Computed values

SrSiF6 (strontium silicofluoride) (F-43m) was studied in DFT-PBE, where its calculated E_g equals 7.58 eV.